Simulation summary

[DD-RSH-CAM] rutile MgF2 (P42/mnm), N on F's site: nearest-neighbour N–F distance, charge state +3 = 1.30 Å, N displacement from the ideal lattice site, charge state +3 = 1.68 Å, nearest-neighbour N–F distance, charge state +1 = 1.45 Å, N displacement from the ideal lattice site, charge state +1 = 0.78 Å, nearest-neighbour N–Mg distance, charge state 0 = 2.05 Å, N displacement from the ideal lattice site, charge state 0 = 0.13 Å
[r2SCAN+rVV10] amorphous Si3N4 with 4.3 NH2 and 4.3 NH per nm², reaction BuCCH → C6H9* + H* (by C-H scission, opening one of the surface's Si-N bonds; BuCCH = 1-hexyne), 1.16 nm² cell (remark: not checked against measurements; its edge-sharing tetrahedra may be unusually reactive; one patch of a glass that a learned potential made; the slab has a lower form): ΔE, separated reactants → adsorbed products = -0.55 eV
[binary-encounter-Bethe (BEB) theory on Hartree-Fock orbitals with an ωB97M-V threshold] gaseous Mg(CF3)Cl, name: chloro(trifluoromethyl)magnesium (remark: not checked against measurements): total electron ionization (EI) cross-section maximum = 9.49 Å², electron energy at which the ionization cross section peaks = 90 eV
[r2SCAN+rVV10] t-ZrO₂:Pb (P42/nmc) with 9.38% Pb on the cation sublattice and 4.69% charge-compensating V_O on the O sublattice, stress-free, one quasi-random Zr29Pb3O61 cell (remark: not checked against measurements; the tetragonal cell is distorted, and is tetragonal only on average): B_H = 192 GPa, modulus of rigidity (Hill average) = 75 GPa
[rev-vdW-DF2] otherwise H-covered Si(110), band of the bend of SiH bonded to three Si (the higher in wavenumber of 2 such; one mode per cell) at the reacting site before the step SiH3CH3(g) → SiH2CH3* + H* (at two bonded surface atoms (bare Si and bare Si)), 1.3 nm² cell (remark: not checked against measurements): out-of-plane IR intensity per cell = 0.3 km/mol
[r2SCAN ΔSCF on r2SCAN+rVV10 geometries] gaseous 2,2,6,6-tetramethyl-3,5-heptanedione (enol) (Hthd), C atom (bonded to 4 C; C-C 1.51 to 1.54 Å), isolated molecule: C 1s core ionization energy (vacuum-level reference, calibrated using one measured peak) = 290.98 eV, ΔBE(C 1s) vs. gas-phase CH₄ (reference C bonded to 4 H) = 0.14 eV, C 1s BE shift, initial-state part (reference: C bonded to 4 H in gas-phase CH₄) = 1.44 eV, screening contribution to the C 1s binding energy shift with respect to C bound to 4 H atoms in gaseous CH₄ = -1.30 eV
[LAK on r2SCAN geometries] amorphous InGaZnO_x (In/Ga/Zn molar ratio 4/2/3), O atom (bonded to 1 Ga and 3 Zn; 3.73 Å from the defect) at an O vacancy (charge +2; the missing O was bonded to 2 In, 1 Ga and 1 Zn; nearest metals Ga at 2.0 Å, In at 2.1 Å, In at 2.5 Å, Zn at 2.6 Å and Zn at 3.2 Å) (remark: such values missed their lab check; a learned potential made the glass): ¹⁷O quadrupole coupling constant (C_Q) = 3.27 MHz
[transition-state theory on r2SCAN+rVV10] clean TiN(100), reaction MoOCl4 → MoOCl3* + Cl* at a full inhibitor layer of pyridine (bound by pyridine → C5H4N* + ½ H2; 4.5 per nm²), less one molecule per cell,, 1.78 nm² cell, gas at 10 Pa (remark: not checked against measurements; no saddle was found; the products lie above the transition state; with estimated vibrations): lg(r_f / s⁻¹) per site, reverse reaction excluded, T = 400 °C = 4.1
[r2SCAN+rVV10] hydroxylated α-Al2O3(0001), with 15.3 bridging OH per nm², band of the bend of OH bonded to two Al (the 3rd highest in wavenumber of 4 such; 2 modes per cell) at the reacting site before the step O-H* + O-MoF5* → (O)2MoF4* + HF (earlier: MoF6 binds at O-H and loses F as HF), 1.4 nm² cell (remark: such values missed their lab check in r2SCAN+rVV10; less sure, as it couples to atoms that were held): intensity-weighted band centre (harmonic) = 794 1/cm
[DFT (PBEsol)] RuAl (Pm-3m), in compression along [110], other stresses relaxed (remark: past the first instability in r2SCAN): σ_true (compression positive) at compressive strain ε = 12% = 35.2 GPa, σ_true (compression positive) at compressive strain ε = 14% = 36.4 GPa, σ_true (compression positive) at compressive strain ε = 15% = 35.9 GPa, σ_true (compression positive) at compressive strain ε = 16% = 31.5 GPa
[LAK on r2SCAN geometries] amorphous In-Ga-Zn oxide (In:Ga:Zn = 1:3:2), O atom (neighbours Ga at 1.83 Å (which has 4 O), Ga at 1.86 Å (3 O), Zn at 1.99 Å (4 O); 3.2 Å from the defect) at an O vacancy holding one H (charge 0; as H on metal; the missing O was bonded to 3 Ga; nearest metals Ga at 1.8 Å, Ga at 1.8 Å, Ga at 2.0 Å, Ga at 3.5 Å and Zn at 3.5 Å) (remark: not checked against measurements; a learned potential made the glass; it may ionize in a larger cell; this form is never the stable one in HSE06): isotropic hyperfine interaction constant of the ¹⁷O nucleus = -71.2 MHz, smallest-magnitude principal value of the ¹⁷O hyperfine tensor = -63.1 MHz, intermediate-magnitude principal value of the ¹⁷O hyperfine tensor = -63.5 MHz, principal ¹⁷O hyperfine coupling constant of largest magnitude = -87.0 MHz
[HISS] monoclinic hafnium dioxide (P2₁/c), substitutional vanadium on the Hf site, net spin 1 μB at charge 0 and 2 μB at charge -1 (remark: such values missed their lab check): vertical emission energy for radiative capture of an electron by the defect in charge state 0 = 2.66 eV, E_abs for electron photoemission to the conduction band from q = -1 (vertical) = 5.14 eV
[harmonic transition-state theory on RPBE//rev-vdW-DF2] SiH₃OC(CH₃)(CHC(CH₃)(O))(a) → SiH₂OC(CH₃)(CHC(CH₃)(O))(a) + H(a) on rhodium(111) (remark: the path may rise further; the barrier may be far too high, as the path may not begin at the reactant's lowest pose; it probably has a faster way to split; only an estimate, as no saddle converged; a reactant or product has no intact minimum; further bonds break past the saddle): reactive sticking coefficient at 300 °C (log10) = -8.4
[optB88-vdW//rev-vdW-DF2] transfer of one I atom from adsorbed cyclo[CH(SiI₂)CHCHCHCH] to the surface, giving cyclo[CH(SiI)CHCHCHCH]*, on the silicon-terminated (101̄2) facet of TaSi₂ (remark: not checked against measurements; the surface itself rearranges): reaction energy with each species adsorbed separately = -0.41 eV
[HSE06+rVV10 on r2SCAN+rVV10 geometries] Ta/1T-HfSe₂ monolayer with one upper-face Se monovacancy (one Ta atom, no substrate) (remark: the same calculation in r2SCAN+rVV10 missed its lab check): binding energy at the global-minimum site with respect to the free atom, positive if bound = 5.57 eV, energy at the most stable site relative to an adatom on the pristine sheet = -0.80 eV
[ωB97X-D3(BJ)] gas-phase reaction WF6 + Si(NH2)4 → W(NHSi(NH2)3)F5 + HF, second reactant: a molecular model of an amino group; surface modeled: silicon nitride: length of the first reactant's tungsten–fluorine bond undergoing reaction = 1.84 Å, Mayer bond index for the W-F bond that reacts in the first reactant = 1.09, Hirshfeld atomic charge on tungsten in reactant 1 = 0.99 e, d(H–N) of the reacting bond in the second reactant = 1.01 Å, MBO(H–N) for the reacting bond in the second reactant = 0.95
[ωB97M-V//ωB97X-D3(BJ)] the gas-phase dissociation RuH2(PF3)2⁻ → RuH2(PF3) + PF3⁻ (remark: not checked against measurements): dissociation energy (T = 0 K) = 3.97 eV
[ωB97M-V//ωB97X-D3(BJ)] unimolecular gas-phase decomposition of Ga(SiH₃) to Ga + SiH₃ (remark: not checked against measurements): bond dissociation energy at 0 K = 2.26 eV
[harmonic transition-state theory on rev-vdW-DF2] NH₃* + O* → NH₂* + OH* on W(110) (remark: this method missed its lab check on barriers; a lower minimum lies just before the saddle): log10 of the forward rate constant in s⁻¹ at 200 °C, per site at unit coverages = 2.6, log10 of the forward rate constant in s⁻¹ at 300 °C, per site at unit coverages = 4.2, log10 of the forward rate constant in s⁻¹ at 400 °C, per site at unit coverages = 5.4
[CCSD(T)//PBE0-D3(BJ)] gas-phase reaction Al(CH3CH(CH2)CH3)Cl2 → AlCl2 + CH3CH(CH2)CH3 (remark: not checked against measurements): ΔH_298K of reaction = 334.4 kJ mol⁻¹
[r2SCAN-D4//ωB97X-D3(BJ)] gas-phase dissociative ionization e⁻ + RuCpCl(CO) → RuCp(CO) + Cl⁺ + 2 e⁻ (remark: not checked against measurements): thermodynamic threshold (T = 0 K) = 17.17 eV
[transition-state theory on HSE06-D3(BJ)//r2SCAN+rVV10] α-cristobalite SiO₂(101) terminated by 4.9 non-geminal single silanol groups per nm², reaction O-Ta(NMe2)4* + H2O → O-Ta(NMe2)3(OH)* + HNMe2 (co-reactant's ligand exchange; following O-H* + Ta(NMe2)5 → O-Ta(NMe2)4* + HNMe2; the grafted Ta is bonded to one O of the surface), 1.63 nm² cell (remark: r2SCAN+rVV10 missed its lab check on barriers): log10 r (r in s⁻¹ per free site), from the gas phase at 1 Torr and 100 °C = 5.1, log10 r (r in s⁻¹ per free site), from the gas phase at 1 Torr and 200 °C = 4.4, log10 r (r in s⁻¹ per free site), from the gas phase at 1 Torr and 300 °C = 3.9, log10 r (r in s⁻¹ per free site), from the gas phase at 1 Torr and 400 °C = 3.6, base-10 logarithm of the rate constant (s⁻¹) at 100 °C, with the adsorbed state as the initial state = 7.7, base-10 logarithm of the rate constant (s⁻¹) at 200 °C, with the adsorbed state as the initial state = 8.6
[r2SCAN meta-GGA] self-trapped holes (a peroxide at charge +2) in amorphous InGaZnO4, on atoms within a few Å of an O site at the top of the valence band, originally bonded to Zn at 1.89 Å, Zn at 1.98 Å, Zn at 2.00 Å, Zn at 2.00 Å, Fermi level at the conduction band minimum, against the perfect film (remark: a learned potential made the glass; not checked against measurements, and a related check on crystals missed; one site in one model; the holes would rather be in the valence band): E_f (q = +2) = 2.68 eV
[rev-vdW-DF2 with HSE06 band edges] dicopper oxide (Pn3̄m), substitutional Y on the Cu site (Y(Cu)), with the pure elements as reservoirs (remark: not converged with the cell's size; not checked against measurements): formation energy with the Fermi level at midgap = -3.14 eV, q minimizing the formation energy E_f(q) at E_F = E_g/2 above the VBM = 2 e